## GaBAl₆N₈ (F4̄3m)
PBE+D3 results
remark: doubtful: it includes the strain energy of another functional's geometry
E_mix (ref. GaAl₃N₄ and BAl₃N₄, both P4̄3m): 40.70 meV per atom